## In$_4$CdSb$_4$S (I$\bar{4}$)
r2SCAN+rVV10 results
magnetic moment: 0.00 μB/atom

## Sn$_4$Mn (I4/mmm), spin-restricted
r2SCAN+rVV10 results
volume: 22.9 Å³/atom